(2×2)-O_hcp/Ru(0001) at θ_O = 0.25, surface Ru atom (bonded to O and 9 Ru, and to Ni of the adsorbate; 1.1 Å below the adsorbate-free surface's top heavy atom; one of 3 alike) beside intact adsorbed NiCp2, coverage = 0.99/nm2 / PBEsol ΔSCF on r2SCAN+rVV10 geometries (remark: its lab check passed, but had no case like this; partly dissociated, with a bond stretched by over 18%) / Ru 3d5/2 binding energy (referenced to the Fermi level, calibrated to one measured line): 280.09 eV / ΔBE(Ru 3d5/2) vs. the substrate peak: 0.10 eV
hydroxylated monoclinic HfO2(-111) surface (2.3 terminal OH/nm², 2.3 bridging OH/nm²), Ru atom (in a molecule with no bond to the surface; bonded to 10 C) of intact adsorbed Ru(EtCp)2, coverage = 0.76/nm2 / PBEsol ΔSCF on r2SCAN+rVV10 geometries (remark: its lab check passed, but had no case like this; its calibration, in a metal, may not carry over; less sure for a transition metal in a compound) / BE(Ru 3d5/2) relative to E_vac of the surface prior to adsorption (single-line experimental calibration): 285.08 eV